Calculated properties

| crystal | space group | system | method | remark | result |
|---|---|---|---|---|---|
| Rb2LiCdF6 | Fm-3m | - | PBEsol | doubtful | average DOS within approximately ±0.4 eV of the Fermi level 0.574 states/eV per atom |
| SrCu3O4 | Pm-3n | In substituting for Cu, 1 in 12 | optB88-vdW | - | average DOS within approximately ±0.4 eV of the Fermi level 0.381 states/eV per atom |
| Ti3Al | Pmmn | - | r2SCAN | - | average DOS within approximately ±0.2 eV of the Fermi level 0.815 states/eV per atom |
| Sc5GeS4 | I4/m | - | PET-OMat-S (machine-learned potential) | - | atomic volume 18.5 Å3/atom |